| crystal | symmetry | case | functional | remark | result |
|---|---|---|---|---|---|
| TiCo<sub>2</sub>ZnGe<sub>2</sub> | P-3m1 | constrained to the ScCo<sub>2</sub>ZnGe<sub>2</sub> lattice | vdW-DF2 | - | density of states within about 0.2 eV of the Fermi level 0.916 states/eV per atom |
| Na<sub>2</sub>NiZnO<sub>4</sub> | P2/m | -1.2% strain applied along the [100] axis | AM05 | - | density of states within about 0.2 eV of the Fermi level 0.417 states/eV per atom |
| PtRh<sub>2</sub>Cd | Cmmm | constrained to the PtRh<sub>2</sub>Zn lattice | MS-PBEl | - | density of states within about 0.2 eV of the Fermi level 0.855 states/eV per atom; mean Fermi velocity 4.521 10⁵ m/s |
| ScRh₂CuB | P4/mmm, No. 123 | - | MS0 | doubtful: the cell isn't fully relaxed | density of states within about 0.2 eV of the Fermi level 0.288 states/eV per atom |